Calculated properties

| compound | symmetry | functional | remark | result |
|---|---|---|---|---|
| Zr7C3Se6 | C2/m | r2SCAN | - | decomposition energy (negative if stable) 36 meV/atom; total DOS at the Fermi energy 0.26 per eV per atom |
| BeZnSe2 | Pmn2_1 | r2SCAN+rVV10 | - | decomposition energy (negative if stable) 34 meV/atom |
| Ni2Cu5Sn6Bi2 | P-3m1 | r2SCAN | with spin-orbit coupling | decomposition energy (negative if stable) 52 meV/atom |
| Be2Ge2AsP3 | Pc | r2SCAN | - | decomposition energy (negative if stable) 16 meV/atom; E_coh per atom 3.85 eV/atom |